First-principles data

Calculations on the complex formed by lithium incorporated on the zinc sublattice and nitrogen incorporated on the oxygen sublattice in IGZO [P2/m, No. 10] (Ga and Zn ordered in rows, charge +1, spin 1/2, on the O site with 2 Ga and 2 Zn at a mean 2.03 Å, about C1 symmetry) with DD-PBE0 on HSE06 geometries (remark: this charge is never the stable one) yield a total gallium spin population of 0.01 electrons, a total indium spin population of 0.00 electrons, a total lithium spin population of 0.00 electrons, a total nitrogen spin population of 0.52 electrons, a total oxygen spin population of 0.43 electrons and a total zinc spin population of 0.04 electrons.
Calculations on AlMe3 adsorbed on α-quartz SiO2(10-10) with 7.6 vicinal silanols per nm² (coverage 0.76 per nm², intact) with RPBE-D3//r2SCAN+rVV10 (remark: the same calculation in r2SCAN+rVV10 missed its lab check) yield an adsorption energy referenced to half a gas-phase Al2Me6 dimer of -0.44 eV.